Cu3V4O12 (Im-3) by r²SCAN -> magnetic moment per atom 0.05 μB/atom